Calculated properties

compound	space group	case	functional	result	measured
Al4As3P	P-43m	-	r2SCAN	calculated density 3.39 g cm⁻³; energy relative to competing phases 5 meV atom⁻¹; cohesive energy (E_coh) 3.95 eV atom⁻¹	-
NaPb2S3	Immm	-	r2SCAN	calculated density 6.08 g cm⁻³; energy relative to competing phases 27 meV atom⁻¹; cohesive energy (E_coh) 3.35 eV atom⁻¹; N(EF) 0.43 per eV per atom	-
Sc2TeSe2	C2/m	-	r2SCAN	calculated density 4.73 g cm⁻³; energy relative to competing phases 17 meV atom⁻¹; cohesive energy (E_coh) 4.85 eV atom⁻¹	-
ZrSnF6	P2/c	-	r2SCAN+rVV10	calculated density 5.01 g cm⁻³; energy relative to competing phases -3 meV atom⁻¹; cohesive energy (E_coh) 5.32 eV atom⁻¹	ZrSnF6 (phase not stated): density 4.21 g/cm³ (298 K)
YAl3N4	Cm	-	r2SCAN	calculated density 3.84 g cm⁻³; energy relative to competing phases 276 meV atom⁻¹; cohesive energy (E_coh) 5.69 eV atom⁻¹	-
double perovskite Ca2MgWO6	-	-	r2SCAN	calculated density 5.52 g cm⁻³; energy relative to competing phases -22 meV atom⁻¹; cohesive energy (E_coh) 6.10 eV atom⁻¹	-
Fe8Ge	I4/mmm	-	r2SCAN	calculated density 7.92 g cm⁻³; energy relative to competing phases 87 meV atom⁻¹; cohesive energy (E_coh) 4.54 eV atom⁻¹; N(EF) 0.69 per eV per atom	-
Sr2ZnMoO6	Fm-3m	without spin polarization	r2SCAN	calculated density 5.76 g cm⁻³; cohesive energy (E_coh) 5.34 eV atom⁻¹	-
Cs2Th2Se5	Cmce	-	r2SCAN+rVV10	calculated density 6.42 g cm⁻³; energy relative to competing phases -25 meV atom⁻¹; cohesive energy (E_coh) 5.00 eV atom⁻¹	-
SrZrNi2As2	P-3m1	-	r2SCAN+rVV10	calculated density 6.74 g cm⁻³; energy relative to competing phases -6 meV atom⁻¹; cohesive energy (E_coh) 4.94 eV atom⁻¹; N(EF) 0.34 per eV per atom	-
ordered MoSe0.5S1.5	P3m1	-	r2SCAN+rVV10	calculated density 5.44 g cm⁻³; energy relative to competing phases 7 meV atom⁻¹; cohesive energy (E_coh) 4.91 eV atom⁻¹	-
TlNbO4	P2/c	-	r2SCAN	calculated density 7.80 g cm⁻³; energy relative to competing phases -28 meV atom⁻¹; cohesive energy (E_coh) 5.35 eV atom⁻¹	-
FeB-type YNi	Pnma	-	r2SCAN	calculated density 6.10 g cm⁻³; energy relative to competing phases -27 meV atom⁻¹; cohesive energy (E_coh) 4.76 eV atom⁻¹; N(EF) 0.70 per eV per atom	-
Fe2Co	I4/mmm	-	r2SCAN	calculated density 8.20 g cm⁻³; energy relative to competing phases -1 meV atom⁻¹; cohesive energy (E_coh) 4.85 eV atom⁻¹; N(EF) 0.31 per eV per atom	-
Cu3AsO4	I-42m	-	r2SCAN	calculated density 5.72 g cm⁻³; energy relative to competing phases 158 meV atom⁻¹; cohesive energy (E_coh) 3.94 eV atom⁻¹	-
Ni3In2Se2 shandite	-	-	r2SCAN	calculated density 7.77 g cm⁻³; energy relative to competing phases 27 meV atom⁻¹; N(EF) 0.51 per eV per atom	-
MnGa2	P-1	-	r2SCAN	calculated density 7.12 g cm⁻³; energy relative to competing phases 84 meV atom⁻¹; cohesive energy (E_coh) 3.07 eV atom⁻¹; N(EF) 0.46 per eV per atom	-
LaAg2Bi2	Cmcm	-	r2SCAN+rVV10	calculated density 9.93 g cm⁻³; energy relative to competing phases 32 meV atom⁻¹; cohesive energy (E_coh) 3.66 eV atom⁻¹; N(EF) 0.26 per eV per atom	-
Th6Mn23	Fm-3m	-	r2SCAN	calculated density 8.30 g cm⁻³; energy relative to competing phases -14 meV atom⁻¹; cohesive energy (E_coh) 3.83 eV atom⁻¹; N(EF) 0.55 per eV per atom	-
Ta2VC2	R-3m	-	r2SCAN	calculated density 12.21 g cm⁻³; energy relative to competing phases 66 meV atom⁻¹; cohesive energy (E_coh) 7.79 eV atom⁻¹; N(EF) 0.32 per eV per atom	-
ordered Cs0.6Li0.4Cl	Imm2	-	r2SCAN+rVV10	calculated density 3.44 g cm⁻³; energy relative to competing phases -2 meV atom⁻¹; cohesive energy (E_coh) 3.47 eV atom⁻¹	-
Mg2NbN3	C2/c	-	r2SCAN	calculated density 4.88 g cm⁻³; energy relative to competing phases 17 meV atom⁻¹; cohesive energy (E_coh) 5.26 eV atom⁻¹	-
MnN	F-43m	-	r2SCAN+rVV10	calculated density 5.27 g cm⁻³; energy relative to competing phases 173 meV atom⁻¹; cohesive energy (E_coh) 4.62 eV atom⁻¹; N(EF) 0.70 per eV per atom	-
orthorhombic YFeO3	Pnma	-	r2SCAN	calculated density 5.71 g cm⁻³; energy relative to competing phases 0 meV atom⁻¹; cohesive energy (E_coh) 6.27 eV atom⁻¹	density 5.667 g/cm³ (perovskite, from unit-cell volume)